DFT results

HISS gives substitutional Cl on the Se site (ClSe) in a sheet of Mg2SeI2 (substituted fraction x = 1/9) an electron affinity of 3.0 eV.
DFT (PBEsol) gives a (100) film of PdF4 (about 12 Å thick) an electron affinity of 8.6 eV.
DFT-LDA predicts that the M-yttrium orthotantalate(110) surface [No. 15] (9.5 Å thick layer) has an electron affinity of 1.8 eV.
DFT (PBEsol) gives the ordered Ga0.75Al0.25As0.5Sb0.5(010) surface [No. 8] (4.2 Å thick layer) an electron affinity of 3.8 eV.